Compound; Theory; Result
tetragonal Cu2ZnSnS4(100) covered by orthorhombic SrBi2Ta2O9(100); r2SCAN+rVV10; shortest film–substrate distance 1.94 Å
tetragonal ZrO2(001) covered by tetragonal CoPt(001), fit 2; r2SCAN+rVV10; "shortest film–substrate distance 2.02 Å; interface dipole Δ 0.0248 eV"
orthorhombic Zn2SnO4(101) [spinel (111)] covered by hexagonal Er(0001); r2SCAN+rVV10; "shortest film–substrate distance 2.13 Å; interface dipole Δ 0.280 eV"
cubic CaF2(111) covered by hexagonal La(0001); r2SCAN+rVV10; "shortest film–substrate distance 2.59 Å; interface dipole Δ 1.44 eV"